Computed values

r2SCAN predicts that Pd$_{5}$Cu$_{2}$In$_{2}$ in Cmcm has a net magnetization of 0.0 μB per atom.
r2SCAN predicts that Hf2TaRe3 in P4332 has a net magnetization of 0.0 μB per atom.
r2SCAN gives Ba$_{3}$MoN$_{4}$ in P$\bar{4}$2$_{1}$c a net magnetization of 0.0 μB per atom.
optB86b-vdW predicts that PoSe$_{3}$ in P$\bar{3}$m1 has a net magnetization of 0.0 μB per atom.
r2SCAN gives Sc$_{4}$FeRu$_{4}$Rh in P4/m a net magnetization of 0.0 μB per atom.
r2SCAN predicts that WMoN4 in P-6m2 has a net magnetization of 0.0 μB per atom.
PBEsol gives FeB2 in Pmmn a net magnetization of 0.0 μB per atom.
r2SCAN predicts that ThNiPb in F$\bar{4}$3m has a net magnetization of 0.0 μB per atom.
HSE06+D3 predicts that PF$_{3}$ in Pnma has a net magnetization of 0.0 μB per atom.
r2SCAN+U gives ordered CaLaTa$_{0.5}$Nb$_{0.5}$VO$_{6}$ in Pc a net magnetization of 0.0 μB per atom.
r2SCAN gives GdInWO6 in Pna21 (remark: the magnetic order is undecided) a net magnetization of 0.0 μB per atom.
r2SCAN+rVV10 predicts that GeOsSe in Pmn2$_{1}$ has a net magnetization of 0.0 μB per atom.